First-principles data

When a (101) film of Sc5Pd4Al (about 10 Å thick ({510} on the underlying cubic axes)) is calculated with DFT-LDA, the vacuum work function is 3.5 eV. When YLaAsSb(11-20) surface [R3m] (8.6 Å film) is calculated with AM05, the vacuum work function is 3.4 eV. We ran HSE12 on a (100) surface slab of PtB (about 8 Å thick) and found that its vacuum work function is 5.1 eV. When SnFeNbLi(110) surface [F-43m] (6.5 Å film) is calculated with r2SCAN+rVV10, the vacuum work function is 3.5 eV.